Simulation summary

| crystal | space group | system | theory | remark | C<sub>Q</sub>(⁴⁵Sc) [MHz] |
|---|---|---|---|---|---|
| ferroelectric orthorhombic hafnium dioxide | - | Ta-Sc pair (Ta<sub>Hf</sub>–Sc<sub>Hf</sub>), charge +1, spin 1/2, about C1 symmetry, nucleus: Sc with 7 O at 2.10 to 2.30 Å, part of the defect, 2.15 Å from the atom with the most spin | DD-PBE0 on HSE06 geometries | not checked against measurements; the electron may be partly the host's own | -18.0 |
| wurtzite aluminium nitride | - | vacancy-Sc pair (v<sub>N</sub>–Sc<sub>Al</sub>), charge +2, spin 1/2, about Cs symmetry, nucleus: Sc with 3 N at 2.01 to 2.06 Å, part of the defect and with the most spin | DD-PBE0 on HSE06 geometries | not checked against measurements | -29.1 |
| monoclinic ZrO2 | P21/c | Sc on Zr's site next to Ta on Zr's site, charge +1, spin 1/2, about C1 symmetry, nucleus: Sc with 7 O at 2.06 to 2.27 Å, part of the defect, 2.14 Å from the atom with the most spin | DD-PBE0 on HSE06 geometries | not checked against measurements | -5.63 |